Calculated properties

compound  space group  theory  remark  cell parameter a [angstrom]  b [angstrom]  unit-cell edge length c [angstrom]  density [g/cm3]  average nearest-neighbor distance [angstrom]  average distance between Fe and its 4 nearest neighbours [angstrom]
Cu2FeSiSe4  Fmm2, orthorhombic  DFT-r2SCAN  not the ground state  7.864  7.868  10.89  5.194  2.352  2.462